Crystal, Space group, Functional, Remark, Ag₂HgSnSe₄–Ag₂HgSnS₄ mixing energy (Pmn21 endmembers as reference) [meV per atom]
triclinic Sn₂Hg₂Ag₄SeS₇, P1, DFT-LDA, doubtful: it includes the strain energy of another functional's geometry, -1.333
triclinic Sn₂Hg₂Ag₄Se₃S₅, P1, SCAN, doubtful: it includes the strain energy of another functional's geometry, 0.376